Computed values

Q: What does scalar-relativistic MP2 give for a neutral Be atom interacting with a neutral C atom in vacuum (lowest state identified, spin-unrestricted SCF) (remark: unlike r2SCAN's)?
A: The N↑ − N↓ at 1.2 Å separation is 4.

Task: estimate the scalar-relativistic MP2 result for a neutral V atom interacting with a neutral Y atom in vacuum (lowest state identified, spin-unrestricted SCF) (remark: less sure, as one determinant describes the pair poorly; unlike r2SCAN's).
Answer: N↑ − N↓ at 1.8 Å separation 0.00

Q: What does scalar-relativistic CCSD(T) give for a neutral Xe atom interacting with a neutral Cs atom in vacuum (lowest state identified, spin-unrestricted SCF) (remark: unlike r2SCAN's)?
A: The N↑ − N↓ at 1.6 Å separation is 1.

Q: What does scalar-relativistic CCSD(T) give for a neutral S atom interacting with a neutral Co atom in vacuum (lowest state identified, spin-unrestricted SCF) (remark: unlike r2SCAN's)?
A: The N↑ − N↓ at 1.3 Å separation is 1.

Task: estimate the scalar-relativistic LDA result for a neutral Cl atom interacting with a neutral Zn atom in vacuum (lowest state identified, spin-unrestricted SCF) (remark: unlike r2SCAN's).
Answer: N↑ − N↓ at 0.45 Å separation 1

Task: estimate the scalar-relativistic CCSD(T) result for a neutral Ar atom interacting with a neutral Cd atom in vacuum (lowest state identified, spin-unrestricted SCF) (remark: unlike r2SCAN's).
Answer: N↑ − N↓ at 0.4 Å separation 2 and N↑ − N↓ at 0.6 Å separation 0.00

Task: estimate the scalar-relativistic r²SCAN result for a neutral Kr atom interacting with a neutral In atom in vacuum (lowest state identified, spin-unrestricted SCF).
Answer: N↑ − N↓ at 1.3 Å separation 1, N↑ − N↓ at 1.4 Å separation 1, N↑ − N↓ at 1.5 Å separation 1, N↑ − N↓ at 1.6 Å separation 1, N↑ − N↓ at 1.8 Å separation 1 and N↑ − N↓ at 2 Å separation 1

Q: What does scalar-relativistic Hartree-Fock give for a neutral Co atom interacting with a neutral Zn atom in vacuum (lowest state identified, spin-unrestricted SCF) (remark: unlike r2SCAN's)?
A: The N↑ − N↓ at 0.8 Å separation is 5, the N↑ − N↓ at 1 Å separation is 3, the N↑ − N↓ at 1.2 Å separation is 3, the N↑ − N↓ at 1.3 Å separation is 3 and the N↑ − N↓ at 2 Å separation is 5.